First-principles data

Q: What does r2SCAN give for Zr3NiIr2Al3 in P-62m?
A: The electric field gradient (EFG) Vzz at iridium nuclei is 43.7 ×10²¹ V/m², the electric field gradient asymmetry η at the iridium nucleus is 0.00, the modulus of the iridium nuclear quadrupole coupling e²Qq/h is 862 MHz and the position of the highest-frequency peak in the iridium NQR spectrum is 431 MHz.

Task: estimate the r²SCAN+rVV10 result for PtGeTe4 in C2/m.
Answer: electric field gradient (EFG) Vzz at platinum nuclei -3.05 ×10²¹ V/m² and electric field gradient asymmetry η at the platinum nucleus 0.94

Q: What does r²SCAN+rVV10 give for TlAuSe in Pmma?
A: The electric field gradient (EFG) Vzz at gold nuclei is -45.0 ×10²¹ V/m², the electric field gradient asymmetry η at the gold nucleus is 0.05, the modulus of the gold nuclear quadrupole coupling e²Qq/h is 595 MHz and the position of the highest-frequency peak in the gold NQR spectrum is 298 MHz.

Q: What does r²SCAN+rVV10 give for KAuI6 in P-1?
A: The electric field gradient (EFG) Vzz at gold nuclei is 13.4 ×10²¹ V/m² and the electric field gradient asymmetry η at the gold nucleus is 0.49.

Q: What does r2SCAN give for Ca8Rh2Pt in Cm?
A: The electric field gradient (EFG) Vzz at platinum nuclei is 9.12 ×10²¹ V/m² and the electric field gradient asymmetry η at the platinum nucleus is 0.53.

Task: estimate the r2SCAN result for Y3Mg2Ir2PdZn in Amm2.
Answer: electric field gradient (EFG) Vzz at iridium nuclei 18.0 ×10²¹ V/m² and electric field gradient asymmetry η at the iridium nucleus 0.54

Task: estimate the r²SCAN+rVV10 result for CsHgScSe3 in Cmcm.
Answer: electric field gradient (EFG) Vzz at mercury nuclei -17.8 ×10²¹ V/m² and electric field gradient asymmetry η at the mercury nucleus 0.42

Task: estimate the r²SCAN+U result for HgIn2NpBr6 in R3.
Answer: electric field gradient (EFG) Vzz at mercury nuclei -1.75 ×10²¹ V/m², electric field gradient asymmetry η at the mercury nucleus 0.00, modulus of the mercury nuclear quadrupole coupling e²Qq/h 16.4 MHz and position of the highest-frequency peak in the mercury NQR spectrum 8.20 MHz

Q: What does r²SCAN+rVV10 give for Ca3HgI8 in R-3m?
A: The electric field gradient (EFG) Vzz at mercury nuclei is -0.194 ×10²¹ V/m² and the electric field gradient asymmetry η at the mercury nucleus is 0.40.

Q: What does r2SCAN give for CsAuH4 in C2/c?
A: The electric field gradient (EFG) Vzz at gold nuclei is 97.9 ×10²¹ V/m² and the electric field gradient asymmetry η at the gold nucleus is 0.01.

Q: What does r²SCAN+U give for CsFeIrO6 in P312?
A: The electric field gradient (EFG) Vzz at iridium nuclei is -52.6 ×10²¹ V/m², the electric field gradient asymmetry η at the iridium nucleus is 0.00, the modulus of the iridium nuclear quadrupole coupling e²Qq/h is 1038 MHz and the position of the highest-frequency peak in the iridium NQR spectrum is 519 MHz.

Task: estimate the r2SCAN result for Ba8IrPd3 in C222.
Answer: electric field gradient (EFG) Vzz at iridium nuclei 2.32 ×10²¹ V/m², electric field gradient asymmetry η at the iridium nucleus 0.15, modulus of the iridium nuclear quadrupole coupling e²Qq/h 45.8 MHz and position of the highest-frequency peak in the iridium NQR spectrum 23.0 MHz

Task: estimate the r2SCAN result for LaIr12B6 in R-3m.
Answer: electric field gradient (EFG) Vzz at boron nuclei -0.48 ×10²¹ V/m²

Q: What does r2SCAN give for Y2Ni4PtGe3 in P-4m2?
A: The electric field gradient (EFG) Vzz at platinum nuclei is -1.52 ×10²¹ V/m² and the electric field gradient asymmetry η at the platinum nucleus is 0.00.

Q: What does r2SCAN give for Y2Pt4Al3Si in P-4m2?
A: The electric field gradient (EFG) Vzz at silicon nuclei is -0.51 ×10²¹ V/m².

Q: What does r²SCAN+rVV10 give for TaIrSe4 in Cm?
A: The electric field gradient (EFG) Vzz at iridium nuclei is 12.1 ×10²¹ V/m², the electric field gradient asymmetry η at the iridium nucleus is 0.47, the modulus of the iridium nuclear quadrupole coupling e²Qq/h is 239 MHz and the position of the highest-frequency peak in the iridium NQR spectrum is 124 MHz.

Task: estimate the r2SCAN result for SrAu2Zn2In in P-3m1.
Answer: electric field gradient (EFG) Vzz at gold nuclei 15.7 ×10²¹ V/m² and electric field gradient asymmetry η at the gold nucleus 0.00

Task: estimate the r2SCAN result for Au2GaBi in C2/m.
Answer: electric field gradient (EFG) Vzz at gold nuclei 5.97 ×10²¹ V/m², electric field gradient asymmetry η at the gold nucleus 0.24, modulus of the gold nuclear quadrupole coupling e²Qq/h 78.9 MHz and position of the highest-frequency peak in the gold NQR spectrum 39.8 MHz

Task: estimate the r2SCAN result for La2IrAu in P21/m.
Answer: electric field gradient (EFG) Vzz at iridium nuclei -27.3 ×10²¹ V/m², electric field gradient asymmetry η at the iridium nucleus 0.03, modulus of the iridium nuclear quadrupole coupling e²Qq/h 539 MHz, position of the highest-frequency peak in the iridium NQR spectrum 269 MHz, electric field gradient (EFG) Vzz at gold nuclei 23.8 ×10²¹ V/m² and electric field gradient asymmetry η at the gold nucleus 0.79

Task: estimate the r2SCAN result for CrPd6Au2 in P42/mnm.
Answer: electric field gradient (EFG) Vzz at gold nuclei -5.24 ×10²¹ V/m² and electric field gradient asymmetry η at the gold nucleus 0.26

Task: estimate the r2SCAN result for Pt3Ga7 in Im-3m.
Answer: electric field gradient (EFG) Vzz at platinum nuclei -12.3 ×10²¹ V/m² and electric field gradient asymmetry η at the platinum nucleus 0.00

Task: estimate the r2SCAN result for cubic Laves phase CaIr2.
Answer: electric field gradient (EFG) Vzz at iridium nuclei -17.7 ×10²¹ V/m², electric field gradient asymmetry η at the iridium nucleus 0.00, modulus of the iridium nuclear quadrupole coupling e²Qq/h 350 MHz and position of the highest-frequency peak in the iridium NQR spectrum 175 MHz

Task: estimate the r2SCAN result for SrMnIrSi2 in I-4m2.
Answer: electric field gradient (EFG) Vzz at iridium nuclei 1.61 ×10²¹ V/m², electric field gradient asymmetry η at the iridium nucleus 0.00, modulus of the iridium nuclear quadrupole coupling e²Qq/h 31.9 MHz and position of the highest-frequency peak in the iridium NQR spectrum 15.9 MHz

Q: What does r2SCAN give for BaSr2Al in P4mm?
A: The electric field gradient (EFG) Vzz at barium nuclei is -4.39 ×10²¹ V/m², the modulus of the barium nuclear quadrupole coupling e²Qq/h is 25.1 MHz, the position of the highest-frequency peak in the barium NQR spectrum is 12.5 MHz, the electric field gradient (EFG) Vzz at aluminum nuclei is -1.36 ×10²¹ V/m², the modulus of the aluminum nuclear quadrupole coupling e²Qq/h is 4.81 MHz and the position of the highest-frequency peak in the aluminum NQR spectrum is 1.44 MHz.